Calculated properties

hydrogen-passivated Si$_{0.5}$Ge$_{0.5}$(100)-(2×1) surface with a single H on every dimer atom, aniline adsorbed, 1.22 nm² of surface per supercell by transition-state theory on rev-vdW-DF2//r2SCAN+rVV10 (remark: not checked against measurements; one random arrangement of the alloy) → 150 °C rate constant for desorption as the intact molecule, as log10(k/s⁻¹) 12.8
dissociation of gaseous MoO$_{2}$Cl$_{2}$(AsH$_{3}$) into MoO$_{2}$Cl$_{2}$ and AsH$_{3}$ by ωB97M-V//ωB97X-D3(BJ) (remark: not checked against measurements) → ΔE$_{diss}$(0 K) 0.03 eV
amorphous SiO$_{2}$ film surface with an areal OH density of 4.1/nm², HfCl4 adsorbed on a full inhibitor layer of trimethoxy(propyl)silane (bound by Si(nPr)(OMe)3 + H* → SiC5H13O2* + CH4O; 2.8 per nm²), 1.45 nm² of surface per supercell by transition-state theory on ωB97M-V//r2SCAN+rVV10 (remark: not checked against measurements; one patch of a glass that a learned potential made; the slab has a lower form; with estimated vibrations) → Arrhenius E$_{des}$ for intact molecular desorption at 250 °C 1.07 eV, 150 °C rate constant for desorption as the intact molecule, as log10(k/s⁻¹) 6.3, 250 °C rate constant for desorption as the intact molecule, as log10(k/s⁻¹) 8.8, 350 °C rate constant for desorption as the intact molecule, as log10(k/s⁻¹) 10.4
amorphous InGaZnO$_{4}$ (a-InGaZnO$_{4}$), In atom (bonded to 6 O; 2.71 Å from the defect) at interstitial H (charge +1; as a hydroxyl; nearest metals Zn at 2.4 Å, In at 2.7 Å, In at 2.9 Å, Zn at 2.9 Å and In at 2.9 Å) by r²SCAN (remark: not checked against measurements; a learned potential made the glass; includes a lasting rearrangement of the glass; without the cell's charged background, about 0.2 eV higher per unit of positive charge; with the core hole its sign may differ) → initial-state In 1s core-level shift (CLS) from the mean In binding energy in the defect-free film -0.09 eV, In 1s BE shift (initial state only, same atom, defective minus pristine) 0.03 eV